First-principles data

Ta-doped W(100) (one substitutional Ta in the topmost layer) | r2SCAN+rVV10 on rescaled rev-vdW-DF2 geometries (remark: the same calculation in rev-vdW-DF2 missed its lab check on pure metals; a whole plane shifted sideways, so it may depend on the slab's size) | substitutional energy of Ta at the W site (μ_Ta and μ_W from the pure solids): -0.76 eV | seg. energy (ref. like site at depth 4.6 Å, negative favors this site): -0.46 eV
substitutional W at a top-layer Ni site of the Ni-terminated δ-Ni2Si(100) surface, axes b < a < c | rev-vdW-DF2 (remark: this method missed its lab check on pure metals; the clean slab may be magnetic; run without spin, though it may be magnetic) | substitution energy of W for Ni relative to solid W and ferromagnetic bulk Ni: 2.56 eV
Ge substituting for one Si atom at a depth of 4.4 Å in Si-terminated tetragonal MoSi2(112) | RPBE on rescaled rev-vdW-DF2 geometries (remark: the same calculation in rev-vdW-DF2 missed its lab check on pure metals) | substitutional energy of Ge at the Si site (μ_Ge and μ_Si from the pure solids): 0.66 eV
Rh(110) with one Rh atom 4.0 Å below the surface replaced by As | r2SCAN+rVV10 on rescaled rev-vdW-DF2 geometries (remark: the same calculation in rev-vdW-DF2 missed its lab check on pure metals) | substitution energy of As for Rh (As referenced to gas-phase AsH3 minus 3/2 H2, Rh to solid Rh): -0.88 eV | seg. energy (ref. like site at depth 5.2 Å, negative favors this site): -0.03 eV